Calculated properties

## amorphous MgSiO3, reaction Mg-O + H2 → Mg-H + H-O of one molecule with one Mg-O bond, at one 1.91 Å bond picked for a low transition state, with the attacked Mg bonded to 5 O, and the leaving O to 1 Si and 2 Mg at angles of 88° and 170° to the bond
r2SCAN+rVV10 results
remark: a learned potential made the glass; other bonds change too; rough, as the saddle's unstable mode wasn't resolved; the attacked bond doesn't fully break
zero-point correction to the transition-state energy (relative to the free gas and the empty glass): 0.15 eV

## amorphous indium zinc oxide with an atomic In:Zn ratio of 1:5, In atom (bonded to 6 O; 3.59 Å from the defect) at an O vacancy holding two H (charge +2; as one H on metal and a hydroxyl; the missing O was bonded to 4 Zn; nearest metals Zn at 1.7 Å, Zn at 2.0 Å, Zn at 2.2 Å, Zn at 2.6 Å and In at 3.1 Å)
r²SCAN results
remark: such values missed their lab check, which had only other elements; a learned potential made the glass; includes a lasting rearrangement of the glass; the sign means little, as η is near 1
quadrupole coupling C_Q of ¹¹⁵In: 88 MHz
field-gradient asymmetry η: 0.95

## monoclinic ZrO2 (P21/c), Pt on Zr's site, charge -1, spin 1/2, about C1 symmetry, nucleus: Pt with 6 O at 1.98 to 2.29 Å, part of the defect and with the most spin
DD-PBE0 on HSE06 geometries results
remark: transition-metal guests' couplings missed their lab check; this charge is never the stable one; the orbital term is left out, and may be large
axial ¹⁹⁵Pt hyperfine coupling b (A∥ = a + 2b): 247 MHz

## magnesia, interstitial Cu atom (Cu<sub>i</sub>), charge +2, 1 unpaired electron, no free-carrier scattering, 1e20 defects/cm³
HSE06 (partly with r2SCAN force constants) + T-matrix and Boltzmann transport results
remark: the same calculation in r2SCAN missed its lab check on dopants that give free carriers; the defect's scattering is probably a little low; leaves out scattering by the defect's spin or reorientation; may not be converged in the phonon mesh; rough, as an atom is too loosely held to be harmonic
lattice thermal conductivity at 300 K (free paths limited by boundaries to 20 nm): 13.9 W/(m K)
lattice thermal conductivity at 300 K (free paths limited by boundaries to 100 nm): 19.7 W/(m K)
lattice thermal conductivity at 300 K (free paths limited by boundaries to 1000 nm): 23.8 W/(m K)

## cubic hafnium monocarbide (#225), interstitial Fe atom (Fe<sub>i</sub>)
r²SCAN results
remark: not checked against measurements
solution energy (against bulk Fe): 6.23 eV

## reaction Ru(PhEt)(chd)* → Ru(chd)* + PhEt* on Ru(10-15) precovered with 11.8 H per nm², 1.69 nm² cell, PhEt: ethylbenzene, chd: 1,3-cyclohexadiene
harmonic transition-state theory on r2SCAN+rVV10//rev-vdW-DF2 results
remark: the same calculation in rev-vdW-DF2 missed its lab check on clean surfaces' barriers; the barrier may be too high, as the path starts above the reactants' lowest state; any barrier to entering the layer is left out; may be too fast, as any rise to the separated fragments isn't counted
log10 of the reaction probability per collision from the gas (300 °C, if the layer doesn't block it): 0.0

## otherwise H-covered diamond(111), reaction Br* + H* → HBr(g) (recombinative desorption) at two neighbouring top atoms (C-Br and C-H), 0.88 nm² cell
HSE06-D3(BJ)//r2SCAN+rVV10 results
remark: not checked against measurements; a structure isn't fully relaxed
reaction energy (to the separated products): 3.80 eV

## clean NiAl(110) surface, ordered monolayer of the thiol C18H38S (R-SH → RS* + ½ H2, R = octadecyl)
r2SCAN+rVV10 on rev-vdW-DF2 geometries results
remark: not checked against measurements; a small difference, which magnifies errors
reaction energy per added molecule (on going from 3.46 to 4.33 per nm², negative if favourable): -2.5 eV

## otherwise H-covered Si(110), those unreacted Si-H bonds that were held in place (6 per cell) around the step BCl3(g) → BCl2* + Cl* (at two bonded surface atoms (bare Si and bare Si)), 1.3 nm² cell
finite-field PBEsol results
remark: not checked against measurements; each bond is taken as a local mode
summed infrared intensity of their stretches (before the step, field normal to the surface): 43 km/mol

## germanium, interstitial Ti atom (Ti<sub>i</sub>), at the measured lattice, charge +1, spin 3/2, about Td symmetry, nucleus: Ge with 4 Ge at 2.43 to 2.45 Å, 5.0 Å from the atom with the most spin, mean of 4 alike
HSE results
net spin on the atom (in its Voronoi cell): 0.005 electrons
net s spin on the atom (in its PAW sphere): 0.004 electrons
net p spin on the atom (in its PAW sphere): -0.003 electrons
net d spin on the atom (in its PAW sphere): 0.001 electrons

## a-InGaZnO (In:Ga:Zn = 3:2:1), In atom (bonded to 6 O; to 5 O without the defect; 3.84 Å from the defect) at an O vacancy holding one H (charge +1; as H on metal; the missing O was bonded to 1 In and 2 Ga; nearest metals Ga at 1.7 Å, Ga at 2.1 Å, In at 2.5 Å, Ga at 3.0 Å and Zn at 3.6 Å)
LAK on r2SCAN geometries results
remark: such values missed their lab check, which had only other elements; a learned potential made the glass
quadrupole coupling C_Q of ¹¹⁵In: -132 MHz

## vacuum-separated Hf<sub>0.5</sub>Zr<sub>0.5</sub>O<sub>2</sub> (100) slab containing 6 cation planes and constructed from the non-centrosymmetric orthorhombic structure (space group Pca2_1), polar axis c, Hf and Zr in alternate planes, with 1 × (O replaced by 2 Cl) on each face per 26 Å² cell
PBEsol on r2SCAN+rVV10 geometries results
remark: not checked against measurements
vacuum level at the polarization's positive face minus that at its negative face: -0.49 eV

## Si<sub>0.5</sub>Ge<sub>0.5</sub>(100)(2×1) with one H at each end of every dimer, after taking up 1.6 × 10¹⁴ HF/cm², recoil ejection of H from the surface, kick along the outward normal to the H atom, which has 1 H-Ge bond to the surface and is outermost, 1.22 nm² cell at 0 K
r²SCAN results
remark: Bader's method divides the host's own bonds unreliably
mean Bader charge of the Ge bonded to it (before the kick): 0.22 e

## indium(III) phosphide, P interstitial (P<sub>i</sub>), charge -1, C2 symmetry, local vibrational mode: the 2nd highest of 4 found about its light atoms
r²SCAN results
remark: may depend on the cell's size and k-points
harmonic wavenumber: 385 cm-1

## amorphous gallium zinc oxide with an atomic Ga:Zn ratio of 5:1, O vacancy holding one H (charge 0; as H on metal; the missing O was bonded to 2 Ga and 1 Zn; nearest metals Ga at 1.6 Å, Ga at 1.9 Å, Zn at 2.3 Å, Ga at 3.0 Å and Ga at 3.3 Å)
HSE results
remark: not checked against measurements; a learned potential made the glass
energy relative to the mean of the two neighbouring charge states (positive if this form is never stable): 0.92 eV

## aqueous-phase reaction of HF with Si(OH)<sub>3</sub>-SiF<sub>3</sub> (Si cluster model) that breaks the Si-Si bond, 3 further explicit waters, etchant at 1 mol/L, associative path
PBE0-D3(BJ)/SMD//B3LYP-D4 results
remark: this method missed its lab check
Gibbs energy barrier at 25 °C (largest rise from the reactants or any minimum reached first): 43.6 kJ/mol
log10 of the Eyring rate per bond in s⁻¹ (25 °C, 1 mol/L of etchant): 5.2

## *AlH(CH<sub>3</sub>)Cl → *AlH(CH<sub>3</sub>) + *Cl on the Al/Ru-terminated RuAl(110) facet
harmonic transition-state theory on RPBE//rev-vdW-DF2 results
log10 of the forward rate constant in s⁻¹ (200 °C): 11.2
log10 of the forward rate constant in s⁻¹ (300 °C): 11.5
log10 of the forward rate constant in s⁻¹ (400 °C): 11.6
log10 of the backward rate constant in s⁻¹ (300 °C, per site at unit coverages): 10.8
log10 of the reaction probability per collision from the gas (300 °C): 0.0

## bare Ag(111), ordered monolayer of the alkyne C8H6 (R-C≡CH → RCC* + ½ H2, R = phenyl)
BEEF-vdW on rev-vdW-DF2 geometries results
remark: not checked against measurements; a small difference, which magnifies errors
reaction energy per added molecule (on going from 3.47 to 3.97 per nm², negative if favourable): -0.2 eV
reaction energy per added molecule (on going from 3.97 to 4.63 per nm², negative if favourable): -0.5 eV

## Ga_Zn-doped Zn<sub>2</sub>SnO<sub>4</sub> (P<sub>4122</sub>) at 3.12% Zn-site occupancy, 7.7×10²⁰ cm⁻³, periodic array of neutral dopants, site beside 6 O, at the undoped r2SCAN lattice, site symmetry 2, no spin-orbit coupling
LAK on r2SCAN geometries results
remark: the same calculation in HSE06 missed its lab check; another form is close in energy, and other methods may prefer it
Fermi level above the valence band edge: 3.166 eV
rise of the absorption edge: 0.895 eV
optical effective mass of the electrons: 0.399 m_e
unscreened plasma energy: 1.63 eV

## clean amorphous Al<sub>2</sub>O<sub>3</sub> surface, surface Al atom (bonded to 3 O, and to O of the adsorbate; 0.6 Å below the adsorbate-free surface's top heavy atom) beside reacted EtOH (split into C2H5O (on Al) and H (on O)), coverage 0.90 per nm²
r2SCAN ΔSCF on r2SCAN+rVV10 geometries results
remark: one small patch, and a learned potential made the glass; its calibration, in a metal, may not carry over; other products may be lower
core-level Al 2p3/2 binding energy (from the vacuum level of the adsorbate-free surface, calibrated to one measured line): 79.97 eV

## h-BN (P63/mmc), B on N's site next to B on N's site, at the measured lattice, charge -1, spin 1/2, about Cs symmetry, nucleus: B with 1 N at 1.38 Å and 2 B at 1.56 Å, 1.56 Å from the atom with the most spin
PBEsol on HSE06 geometries results
isotropic ¹¹B hyperfine coupling a: -8.59 MHz
axial ¹¹B hyperfine coupling b (A∥ = a + 2b): 4.08 MHz
quadrupole coupling eQVzz/h of ¹¹B: -3.22 MHz
net spin on the atom (in its Voronoi cell): 0.028 electrons

## zinc-blende ZnSe (F-43m), Pb on Zn's site, charge 0, atom: Se with 3 Zn at 2.43 Å and 1 Pb at 2.85 Å, 2.9 Å from the defect
r2SCAN ΔSCF results
remark: such values missed their lab check, which had only other elements
core-level Se 3d binding-energy shift (relative to the perfect crystal): -0.42 eV
initial-state part of the Se 3d shift (relative to the perfect crystal): -0.28 eV
final-state (screening) part of the Se 3d shift (relative to the perfect crystal): -0.14 eV

## clean β-Si<sub>3</sub>N<sub>4</sub>(10-10) slab, surface N atom (bonded to 3 Si; 2.0 Å below the adsorbate-free surface's top heavy atom) beside reacted BCl3 (split into BCl2 (on N) and Cl (on Si)), coverage 0.76 per nm²
HSE06 ΔSCF on r2SCAN+rVV10 geometries results
remark: its lab check passed, but had no case like this; other products may be lower
core-level N 1s binding energy (from the vacuum level of the adsorbate-free surface, calibrated to one measured line): 403.56 eV
core-level N 1s binding-energy shift (relative to the substrate's own line): -0.02 eV

## aminated monoclinic HfO2(001), with 3.8 bridging NH2 and 3.8 bridging OH per nm², then modified (added HCl: 5.7 per nm²), recoil ejection of NH4 from the surface, kick along the outward normal to the group NH4 as a whole, which has no covalent bonds to the surface and whose N lies 0.54 Å below the highest atom, 1.06 nm² cell at 0 K, one trajectory after a recoil of 1.122 eV, the departing fragment being the kicked atoms with any ligands that hung on them, less any that have broken away
r2SCAN molecular dynamics results
remark: may be off, as the trajectory didn't conserve energy well
force pulling the departing fragment back (at 175.3 fs): 0.09 eV/Å